BaGa2GeO6 (space group R3) (R3 order with 33% unlike pairs) was studied in TM (remark: doubtful: it includes the strain energy of another functional's geometry), where its E_f equals -2.1 eV per atom.

Ba2SrInO (barium strontium indium oxide) (space group P4/mmm, no. 123) was studied in BLYP, where its E_f equals -1.3 eV per atom.

the Ba-Rh-Zn compound Ba2Rh2Zn (space group C2/c, no. 15) was studied in DFT (r2SCAN), where its E_f equals -0.3 eV per atom.

Within hybrid DFT (HSE06), ordered Mg0.5Cd0.5S0.5Te0.25Se0.25 (space group Pm, no. 6) is found to have an E_f of -1.0 eV per atom.

GeIn4STe6 (space group P-3m1, no. 164) was studied in DFT (r2SCAN) (remark: doubtful: it includes the strain energy of another functional's geometry), where its E_f equals -0.3 eV per atom.

Ga2In2BSb5 (space group R3m, no. 160) was studied in PET-OMAD-S (machine-learned potential), where its E_f equals 0.1 eV per atom.

Ca2TcO4 (calcium technetium oxide) (space group I4/mmm, no. 139) was studied in DFT-PBEsol, where its E_f equals -2.4 eV per atom.

GeH4 (space group P212121) was studied in RPA@r²SCAN, where its E_f equals 0.1 eV per atom.

the Ni-Cu compound NiCu15 (space group P-6m2, no. 187) was studied in DFT (LDA) (remark: doubtful: it includes the strain energy of another functional's geometry), where its E_f equals 0.0 eV per atom.

CrCu5As (space group P4/mmm) was studied in DFT (r2SCAN) (remark: not the ground state; doubtful: it includes the strain energy of another functional's geometry), where its E_f equals 0.2 eV per atom.

Within DFT (r2SCAN), Sc5Bi4S (scandium bismuth sulfide) (space group I4/mmm, no. 139) is found to have an E_f of -1.0 eV per atom.

Within DFT (LDA), Mg2Be4Se3Te3 (space group P3m1) (remark: doubtful: it includes the strain energy of another functional's geometry) is found to have an E_f of -0.6 eV per atom.